Computed values

A neutral Ga vacancy in InGaAl2N4 (Amm2) (32-atom cell, from the pure elements) was studied in PET-OMat-S+D3(BJ) (machine-learned potential), where its E_form equals 7.2 eV.

Within DFT-r2SCAN, neutral interstitial H (Hᵢ) in ordered Sn₀.₀₆₂₅Ge₀.₃₇₅Si₀.₅₆₂₅ (Pm) (32-atom cell, μi = μi(pure element)) is found to have an E_form of 1.6 eV.

Within r²SCAN+rVV10, a neutral native O interstitial (Oᵢ) in Sr₄HfCoO₈ (Cmmm) (28-atom cell, μi = μi(pure element)) (remark: doubtful: it includes the strain energy of another functional's geometry) is found to have an E_form of 0.3 eV.

Within DFT-r2SCAN, a neutral O vacancy (next to 1 Cd and 3 Zn) in CdZn5O6 (C222) (24-atom cell, from the pure elements) is found to have an E_form of 3.5 eV.

Within DFT-PBEsol, a neutral Nb vacancy (VNb) in HfNbO₄ (P4̄2₁m) (24-atom cell, μi = μi(pure element)) (remark: doubtful: a missing or small moment may come from starting with too little spin, or none) is found to have an E_form of 4.4 eV.

A neutral Mg-on-Cd antisite (site 3 of 4) in MgCd2SeTe2 (Cm) (36-atom cell, from the pure elements) was studied in DFT-r2SCAN, where its E_form equals -1.2 eV.

A neutral Zr vacancy (VZr) (site 3 of 4) in HfZr₅N₃ (Cmmm) (36-atom cell, μi = μi(pure element)) was studied in DFT-HSE06 (remark: doubtful: it includes the strain energy of another functional's geometry), where its E_form equals 4.4 eV.

A neutral O vacancy (VO) (site 3 of 4) in ordered Mg₀.₃₇₅Cd₀.₃₇₅Zn₀.₂₅O (C2/m) (32-atom cell, μi = μi(pure element)) was studied in DFT (LDA) (remark: doubtful: it includes the strain energy of another functional's geometry), where its E_form equals 3.9 eV.

Within PET-OMat-S (machine-learned potential), a neutral K vacancy (VK) in germylpotassium (Pmn2₁) (40-atom cell, μi = μi(pure element)) is found to have an E_form of 1.8 eV.

A neutral S-on-Se antisite defect (SSe) (site 2 of 5) in ordered MoS₀.₅Se₁.₂₅Te₀.₂₅ (P3m1) (36-atom cell, μi = μi(pure element)) was studied in r²SCAN+rVV10, where its E_form equals -0.5 eV.

Within DFT-PBEsol, a neutral Zn vacancy (VZn) (next to 1 Ca, 4 Ir and 5 Zn) in CaIr₄Zn₈ (I4/mmm) (26-atom cell, μi = μi(pure element)) is found to have an E_form of 1.3 eV.

A neutral Hf vacancy (VHf) (site 2 of 2) in Hf₂WIrO₈ (Cmm2) (24-atom cell, μi = μi(pure element)) was studied in DFT-r2SCAN (remark: doubtful), where its E_form equals 8.1 eV.

Within DFT-PBEsol, a neutral Pt-on-Fe antisite in Fe4Pt3Pd (P4/mmm) (32-atom cell, from the pure elements) is found to have an E_form of 0.1 eV.

Within DFT-r2SCAN, a neutral Mg-on-In antisite defect (MgIn) (8-fold site) in Mg₂RhIn₃ (Pmma) (24-atom cell, μi = μi(pure element)) is found to have an E_form of 0.3 eV.

Within DFT-PBEsol, a neutral Ga vacancy (VGa) (7-fold site) in CaPdGa₁₁ (P1̄) (26-atom cell, μi = μi(pure element)) is found to have an E_form of 0.0 eV.

A neutral Sb vacancy (VSb) (next to 4 Al) in In₃Al₃As₄Sb₂ (Cm) (36-atom cell, μi = μi(pure element)) was studied in rev-vdW-DF2 (remark: doubtful), where its E_form equals 3.0 eV.

Within DFT-r2SCAN, a neutral H interstitial in wurtzite CdTe (P63mc) (36-atom cell, Te-rich) (remark: doubtful) is found to have an E_form of 2.0 eV.

Within DFT-PBEsol, a neutral Rh vacancy (VRh) in SrMgRh₂Ge₂ (P4mm) (24-atom cell, μi = μi(pure element)) is found to have an E_form of 1.9 eV.

A neutral Li interstitial in La2ScFeO6 (P-1) (30-atom cell, from the pure elements) was studied in DFT-PBEsol (remark: not the ground state), where its E_form equals 1.3 eV.

A neutral Te-on-Hg antisite defect (TeHg) in ordered Hg₀.₅Mg₀.₅Te (R3m) (28-atom cell, μi = μi(pure element)) was studied in WC (remark: doubtful: it includes the strain energy of another functional's geometry), where its E_form equals 1.4 eV.

A neutral Al-on-Au antisite defect (AlAu) (5-fold site) in Ca₂Au₃Zn₄Al (P4̄m2) (30-atom cell, μi = μi(pure element)) was studied in DFT-PBEsol, where its E_form equals 1.1 eV.

Within r²SCAN-L, a neutral Ga interstitial in Ga3AlAs4 (P21) (64-atom cell, from the pure elements) (remark: doubtful: it includes the strain energy of another functional's geometry) is found to have an E_form of 2.5 eV.

A neutral Ga vacancy (VGa) (site 4 of 7) in ordered Ga₀.₈₇₅Al₀.₁₂₅Se₀.₇₅S₀.₂₅ (P3m1) (48-atom cell, μi = μi(pure element)) was studied in r²SCAN+D3(BJ), where its E_form equals 3.1 eV.

Within mBEEF, a neutral N vacancy (VN) (site 1 of 3) in Sr₂LaNbN₄ (Pmn2₁) (32-atom cell, μi = μi(pure element)) (remark: doubtful: it includes the strain energy of another functional's geometry) is found to have an E_form of 3.7 eV.